DFT results

Crystal & Case & Method & Remark & Result \\
\hline
the reaction Ru(CH2CHCHCH2)(CO)3* → Ru(CH2CHCHCH)(CO)3* + H* on Ru(0001) precovered with 7.5 CO per nm² & 1.59 nm² cell & harmonic transition-state theory on optB88-vdW//rev-vdW-DF2 & the same calculation in rev-vdW-DF2 missed its lab check on clean surfaces' barriers; may be too fast, as any rise to the separated fragments isn't counted & log₁₀ of the forward rate constant kf (s⁻¹) at 200 °C 4.8; log₁₀ of the forward rate constant kf (s⁻¹) at 300 °C 6.3; log₁₀ of the forward rate constant kf (s⁻¹) at 400 °C 7.4; log10 of the probability of reaction per impinging gas molecule at 300 °C, provided the layer does not block it 0.0 \\
CHCHCHCCHCH(a) → CHCHCCHCHC(a) + H(a) on the Rh(100) facet & - & harmonic transition-state theory on r2SCAN+rVV10//rev-vdW-DF2 & the same calculation in rev-vdW-DF2 missed its lab check on barriers & log₁₀ of the forward rate constant kf (s⁻¹) at 200 °C 8.5; log₁₀ of the forward rate constant kf (s⁻¹) at 300 °C 9.4; log₁₀ of the forward rate constant kf (s⁻¹) at 400 °C 10.0; log10 of the reverse reaction rate per site in s⁻¹ at unit coverages and 300 °C 6.0 \\
the reaction Ir(cod)(Cp)* + O* → Ir(Cp)* + cyclo[CH(O)CH2CH2CHCHCH2CH2CH]* on Ir(100) & cod: 1,5-cyclooctadiene & harmonic transition-state theory on RPBE//rev-vdW-DF2 & the path may rise further; only an estimate, as no saddle converged & log10 of the forward reaction rate per site in s⁻¹ at unit coverages and 200 °C -12.8; log10 of the forward reaction rate per site in s⁻¹ at unit coverages and 300 °C -8.2; log10 of the forward reaction rate per site in s⁻¹ at unit coverages and 400 °C -5.1; log10 of the reverse reaction rate per site in s⁻¹ at unit coverages and 300 °C -23.7 \\
reaction MoH2Cp2* → MoHCp2* + H* on Mo(321) precovered with 1.8 (Cp) per nm² & 1.67 nm² surface supercell & harmonic transition-state theory on optB88-vdW//rev-vdW-DF2 & the same calculation in rev-vdW-DF2 missed its lab check on clean surfaces' barriers; an adsorbate's ring lies on the surface, and has nearly left its metal; an adsorbed state may be short-lived; it may split as it lands; may be too fast, as any rise to the separated fragments isn't counted & log₁₀ of the forward rate constant kf (s⁻¹) at 200 °C 13.0; log₁₀ of the forward rate constant kf (s⁻¹) at 300 °C 13.1; log₁₀ of the forward rate constant kf (s⁻¹) at 400 °C 13.1 \\